Computed values

1. Cu5Au3 [Cmmm]: r2SCAN density 13.63 g/cm³, energy above competing phases 9 meV/atom, cohesive energy 3.76 eV/atom, states at Fermi level 0.27 per eV per atom
2. monoclinic Cu5 Ge2 Se7 [C2]: r2SCAN density 5.67 g/cm³, energy above competing phases -2 meV/atom, cohesive energy 3.52 eV/atom, states at Fermi level 0.36 per eV per atom